- GeSi2O6 (P42/mnm, No. 136), (100) face, against: GaAs: band alignment (HSE06, as a correction to r2SCAN+rVV10) (remark: about 0.8 eV less on a face of like energy) barrier for holes from GaAs by HSE06 at the most stable face 4.33 eV
- HfGe2O6 (C2/c, No. 15), (100) face: band alignment (HSE06, as a correction to r2SCAN+rVV10) (remark: about 0.7 eV less on a face of like energy) barrier for holes from GaAs by HSE06 at the most stable face 3.90 eV